Simulation summary

Q: What does r²SCAN with HSE06 band edges give for a N self-interstitial in Sr₃WN₄ (#31) (in the growth limit that most favours this defect)?
A: The defect formation energy E^f for a mid-gap Fermi level is 2.30 eV.

Q: What does r²SCAN with HSE06 band edges give for lanthanum lutetium oxide (#62)?
A: The Fermi-level limit for hole doping measured upward from the top of the valence band is 0.66 eV and the E_C − E_F at the n-type dopability limit is 1.01 eV.

Q: What does DFT-r2SCAN give for a (001)-oriented surface of SrFeCoGe₂ (#119) (terminated by half a layer of Sr, with Ge beneath)?
A: The surface energy per unit area is 0.98 J/m2.

Task: estimate the DFT-r2SCAN result for a (110)-oriented surface of CsNi₂F₆ (#227) (terminated by half a layer of F, with Ni beneath and, on the other side, terminated by half a layer of F, with CsNiF₂ beneath).
Answer: mean E_surf 0.75 J/m2 and azimuthally averaged mean surface stress (tensile > 0) 0.2 N/m

Q: What does DFT-HSE06 give for a (110)-oriented surface of Ba₃SrTi₄O₁₂ (#107) (terminated by half a layer of O, with Ba₂Ti₂O₂ beneath, from the bulk band edges)?
A: The ionisation energy is 6.72 eV.

Task: estimate the r²SCAN+rVV10 result for the (001) surface of Sn5Te6 (C2/m) (ending in half a plane of Sn over 3 Te).
Answer: Sn surface-atom displacement along the outward normal, referenced to the slab center -0.23 Å

Q: What does r²SCAN+U give for the (100) surface of CsCoCl3·2H2O (Pcca) (ending in H over Cl, from the bulk band edges)?
A: The CBM depth below vacuum is 3.28 eV.

Task: estimate the CCSD(T) embedded in RPA+ result for N interstitial migration in indium(III) phosphide (zinc-blende, charge state +1, unpaired electrons: 2) (remark: If the spin changes on the way, to 0 unpaired electrons, the barrier in r2SCAN could be as low as 1.08 eV; If the spin changes on the way, to 0 unpaired electrons, the barrier in HSE06 could be as low as 1.18 eV; The program warned of gap_may_close; The region's orbitals weren't clearly set apart from the rest in both structures, so the two regions may not be alike; The program warned of embedding_orbital_count_uncertain and gap_may_close).
Answer: migration barrier in all three dimensions 1.56 eV

Task: estimate the RPA+ on HSE06's orbitals result for F interstitial migration in gallium(III) nitride (wurtzite, charge state -1) (remark: this method missed its lab check).
Answer: migration energy along the [0 0 1] direction 2.05 eV

Q: What does DFT-r2SCAN give for BaSc₂O₄ (#15)?
A: The formation energy from the elements is -3.60 eV per atom.

Task: estimate the DFT-r2SCAN result for the Ga-Te pair (Ga_Si–Te_Si) in c-elemental silicon.
Answer: ΔE relative to the closest pair (lowest found, q = +1, d = 3.85 Å) 0.63 eV, ΔE relative to the closest pair (lowest found, q = +1, d = 4.52 Å) 0.72 eV and ΔE relative to the closest pair (lowest found, q = +1, d = 5.45 Å) 0.80 eV

Q: What does r²SCAN+rVV10 with HSE06 band edges give for a F atom occupying a Se lattice site in Ge₄Se₉ (#29) (Wyckoff site 4a, (x, y, z) = (0.15, 0.34, 0.48), atomic chemical potentials minimizing the defect formation energy)?
A: The defect formation energy E^f for a mid-gap Fermi level is 1.27 eV.

Task: estimate the DFT-r2SCAN result for a (110)-oriented surface of K2NiF4-type C2S (#139) (terminated by half a layer of O, with Ca₂SiO₂ beneath).
Answer: O surface-atom displacement along the outward normal, referenced to the slab center -0.13 Å

Q: What does r²SCAN+rVV10 give for a (10-11)-oriented surface of Sr₃Te₂S (#164) (terminated by half a layer of Sr, with Te, Sr and S beneath)?
A: The surface energy per unit area is 0.67 J/m2.

Q: What does DFT-r2SCAN give for Ge and Mn on each other's sites in LaMn2Ge2 (I4/mmm) (charge: 0)?
A: The energy cost of swapping two nearby atoms is 2.48 eV.

Q: What does r²SCAN with HSE06 band edges give for a vacancy on the Mg sublattice in Mg₂CdZnS₄ (#121)?
A: The FWHM at 300 K of the luminescence from electron capture by a centre of charge -1 is 0.44 eV.

Q: What does DFT-r2SCAN give for Ir as a dilute alloying solute in SrPd₂Sb₂ (#129) (remark: it replaces Pd; with a chemical potential of -0.84 eV for the replaced atom)?
A: The ΔH_sol (elemental solute reference) is -0.36 eV.

Q: What does r²SCAN+rVV10 with HSE06 band edges give for a Li atom occupying a Sr lattice site in orthorhombic inverse perovskite Sr₃SiO (Wyckoff 8d, x = 0.22, y = 0.03, z = 0.72)?
A: The acceptor ionization energy (0/−) is 0.01 eV and the E_CBM - E(0/−) is 0.70 eV.

Q: What does r²SCAN with HSE06 band edges give for Ga on Al's site in GaAlO3 (Pna21) (site 4a at 0.19 0.16 0.41, in the growth that favours it most)?
A: The defect formation energy E^f for a mid-gap Fermi level is 0.05 eV.

Q: What does DFT-HSE06 give for a N atom occupying an O lattice site in dilithium naphthalenedicarboxylate (#14) (site multiplicity 4, Wyckoff letter e, coordinates 0.08 0.04 0.69)?
A: The acceptor ionization energy (0/−) is 2.70 eV and the E_CBM - E(0/−) is 0.57 eV.

Task: estimate the r²SCAN with HSE06 band edges result for a C atom occupying an O lattice site in 3R-copper(I) aluminate.
Answer: acceptor ionization energy (0/−) 1.84 eV, E_CBM - E(0/−) 1.64 eV, E(−/2−) - E_VBM 2.64 eV and E_CBM - E(−/2−) 0.85 eV

Task: estimate the DD-RSH-CAM result for a vacancy on the As sublattice in K₂GeAs₂ (#72).
Answer: E(2+/+) - E_VBM 0.22 eV, E_CBM - E(2+/+) 1.74 eV, E(+/0) - E_VBM 0.88 eV, donor ionization energy (+/0) 1.08 eV, acceptor ionization energy (0/−) 1.13 eV and E_CBM - E(0/−) 0.83 eV

Task: estimate the r²SCAN with HSE06 band edges result for a Ce atom occupying a Bi lattice site in Bi₄V₂O₁₁ (#8) (4b position, fractional coordinates 0, 0.16, 0, optimal growth conditions for forming the defect) (remark: The perfect crystal gains by a distortion that a defect or a carrier set off in another calculation, so it is probably unstable at 0 K, and these numbers are for the undistorted form).
Answer: charge-state +1 formation energy (E_F at the VB maximum) -1.32 eV, charge-state 0 formation energy (E_F at the VB maximum) 0.73 eV and charge-state -1 formation energy (E_F at the VB maximum) 3.63 eV

Task: estimate the DFT-r2SCAN result for a (101)-oriented surface of Nb₂RuPtSn₂ (#122) (Pt-terminated, with NbSn and Ru beneath).
Answer: WF 4.36 eV

Q: What does DD-RSH-CAM give for interstitial H in scheelite SrWO4 (I41/a)?
A: The E(+/0) - E_VBM is 5.12 eV, the donor ionization energy (+/0) is 2.80 eV, the acceptor ionization energy (0/−) is 6.00 eV and the E_CBM - E(0/−) is 1.92 eV.

Q: What does PBE0 give for the Si-Y pair (Si_Hf–Y_Hf) in monoclinic hafnium dioxide (remark: the host may rearrange around Si_Hf–Y_Hf(+1))?
A: The pairing energy (positive if bound) for (Si_Hf–Y_Hf)⁺ from Si_Hf⁺ + Y_Hf⁰ is 0.61 eV.

Q: What does r²SCAN with HSE06 band edges give for a Sr-on-Zn antisite defect in Sr₂ZnS₃ (#62) (in the growth limit that most favours this defect)?
A: The defect formation energy E^f for a mid-gap Fermi level is 2.16 eV.

Q: What does r²SCAN+rVV10 give for a (001)-oriented surface of Ba₄Ga₄SnSe₁₂ (#114) (terminated by 2 Se, with 2 Se beneath, from the bulk band edges)?
A: The CBM depth below vacuum is 4.03 eV.

Q: What does DFT-r2SCAN give for a (100)-oriented surface of rock salt tin monophosphide (SnP-terminated, with SnP beneath)?
A: The Sn surface-atom displacement along the outward normal, referenced to the slab center is -0.07 Å and the P surface-atom displacement along the outward normal, referenced to the slab center is 0.08 Å.

Q: What does DFT-r2SCAN give for a neutral In vacancy in Ba7In2Se6F8 (C2/m) (In-rich)?
A: The E_f (unrelaxed) is 4.94 eV and the variation of the total magnetic moment is 1 μB.

Q: What does r²SCAN+U give for Ba₂LaTi₃O₉ (#65)?
A: The saturation magnetization is 0.062 T and the spin polarization at the Fermi level is 95 %.

Q: What does r²SCAN+rVV10 give for a (010)-oriented surface of Mg₃Se₂S (#9) (Mg₂SeS-terminated, with Mg₂SeS beneath, from the bulk band edges)?
A: The CBM depth below vacuum is 3.13 eV.